DFT results

zinc-blende AlAs in F-43m, (110) surface, 14.1 Å film; HSEsol; E_vac − E_VBM 5.84 eV [experimental value: AlAs (F-43m): ionisation energy 6 eV]
orthorhombic Ta2O5(010) surface in Cmmm, #65, 6.6 Å thick film; DFT-PBE; E_vac − E_VBM 5.61 eV
triclinic Sn3Se4S2 in P-1, #2, 2D form, 1-layer; HSE06@PBE; E_vac − E_VBM 6.76 eV
MoSeTe in P63mc, sheet, 2 layers; rSCAN (remark: doubtful); E_vac − E_VBM 4.30 eV
zinc-blende SiGe(110) surface, 9.8 Å thick hydrogen-passivated film; AM05; E_vac − E_VBM 4.42 eV
GeSe, sheet; SCAN; E_vac − E_VBM 4.74 eV
tetragonal WBaO4(001) surface, 9.7 Å thick film; rSCAN; E_vac − E_VBM 7.33 eV
trigonal CuAgCl2(11-20) surface in P3m1, #156, 3.9 Å thick film; DFT-PBE; E_vac − E_VBM 5.15 eV
orthorhombic CuSrO2(001) surface, 7.8 Å thick film; DFT-PBEsol; E_vac − E_VBM 3.97 eV
trigonal AlGaP2(11-20) surface in P3m1, #156, 9.6 Å thick film; DFT-r2SCAN; E_vac − E_VBM 5.86 eV
beta-ZrNBr, 2D form, 3L; PBE+D3(BJ); E_vac − E_VBM 6.12 eV
orthorhombic SnS(010) surface in Pnma, #62, 4.0 Å thick film; DFT (LDA); E_vac − E_VBM 5.37 eV [experimental value: SnS (Pnma): ionisation energy 4.71 eV (single crystal, 300 K, XPS)]
monoclinic In4TeSeS2 in Pm, #6, 2D form, 1-layer; DFT (LDA) (remark: doubtful); E_vac − E_VBM 6.01 eV
MgSnSTe in R3m, (11-20) surface, 14.2 Å film; DFT-PBE; E_vac − E_VBM 4.48 eV
TiSiO4 in C2/m, (100) surface, 8.9 Å film; DFT-r2SCAN; E_vac − E_VBM 6.02 eV
ZrO2 in Pca21, (100) surface, 10.6 Å film; DFT-PBE; E_vac − E_VBM 7.08 eV
sinoite (Si2N2O), (010) face, 8.3 Å thick film; DFT (LDA); E_vac − E_VBM 6.83 eV
α-MgH2(100) surface, 13.5 Å thick film; r2SCAN+D3(BJ); E_vac − E_VBM 6.42 eV
orthorhombic BN in Fmm2, #42, 2D form, 1-layer; HSE03; E_vac − E_VBM 6.49 eV
tetragonal BeLiP(100) surface in P4/nmm, #129, 5.4 Å thick film; PBE+D3(BJ); E_vac − E_VBM 4.49 eV
GeBiInTe4, 2D form, biaxially strained in-plane by +1%; r2SCAN+rVV10 (remark: doubtful); E_vac − E_VBM 5.23 eV
monoclinic NaOH(010) surface, 5.1 Å thick film; DFT-r2SCAN; E_vac − E_VBM 4.45 eV
monoclinic SnGeSb4Se8 in C2/m, #12, 2D form, 1-layer; rVV10; E_vac − E_VBM 5.46 eV
orthorhombic MgGeN2(100) surface in Pna21, #33, 5.5 Å thick film; WC; E_vac − E_VBM 4.72 eV
scheelite NbLaO4(001) surface, 8.6 Å thick film; DFT-PBEsol; E_vac − E_VBM 6.89 eV
rhombohedral GaS in R-3m, #166, 2D form, 2L; DFT (LDA); E_vac − E_VBM 5.98 eV [experimental value: GaS (P63/mmc): ionisation energy 6.5 eV]
cubic Au2RbK(110) surface in Fm-3m, #225, 5.8 Å thick film; DFT-PBE; E_vac − E_VBM 3.48 eV
rhombohedral Sc2O3(0001) surface in R-3c, #167, 9.6 Å thick film; DFT-PBE; E_vac − E_VBM 8.03 eV
monoclinic Sb4S3Te3(010) surface in C2/m, #12, 8.2 Å thick film; DFT-PBE; E_vac − E_VBM 5.15 eV
InAs, (110) thin film, approximately 9 Å thick; PBE0@PBE; E_vac − E_VBM 5.60 eV
β-AlGaO3(100) surface in C2/m, #12, 11.8 Å thick film; DFT-PBE; E_vac − E_VBM 6.81 eV
K4ZnPAs in R3m, (11-20) surface, 11.3 Å film; MS2; E_vac − E_VBM 2.80 eV